## Sn3NiLa3 (No. 12), 119Sn Mössbauer effect
r²SCAN results
site-averaged isomer shift δIS (CaSnO3 or SnO2 reference): 1.91 mm/s

## Sn4Ag3PdLa2 (No. 115), 119Sn Mössbauer effect
r²SCAN results
site-averaged isomer shift δIS (CaSnO3 or SnO2 reference): 1.92 mm/s

## Ca3GaAlSn2 (Imm2), 119Sn Mössbauer spectrum
r²SCAN results
site-averaged isomer shift δIS (CaSnO3 or SnO2 reference): 1.83 mm/s

## Sn3LaSe6 (No. 11), 119Sn Mössbauer effect
r2SCAN+rVV10 results
site-averaged isomer shift δIS (CaSnO3 or SnO2 reference): 2.62 mm/s

## BiSn2In3 (No. 11), 119Sn Mössbauer effect
r²SCAN results
site-averaged isomer shift δIS (CaSnO3 or SnO2 reference): 2.56 mm/s

## ordered Ba2SnTe2.8S1.2 (No. 6), 119Sn Mössbauer effect
r2SCAN+rVV10 results
site-averaged isomer shift δIS (CaSnO3 or SnO2 reference): 1.64 mm/s

## SnGaInO5 (No. 10), 119Sn Mössbauer effect
r²SCAN results
site-averaged isomer shift δIS (CaSnO3 or SnO2 reference): 0.10 mm/s

## Sr2MgPt3Sn4 (P-4m2), 119Sn Mössbauer spectrum
r²SCAN results
site-averaged isomer shift δIS (CaSnO3 or SnO2 reference): 1.74 mm/s